First-principles data

free pair of neutral magnesium and selenium atoms, lowest electronic state found, classical scattering, repulsive part of the potential, Se projectile on a stationary Mg target, lab-frame energy | scalar-relativistic r2SCAN (remark: not checked against measurements) | cross-section for nuclear stopping at an energy of 425 eV: 481 eV Å² | cross-section for nuclear stopping at an energy of 1275 eV: 831 eV Å² | cross-section for nuclear stopping at an energy of 4249 eV: 1390 eV Å² | cross-section for nuclear stopping at an energy of 12748 eV: 1900 eV Å²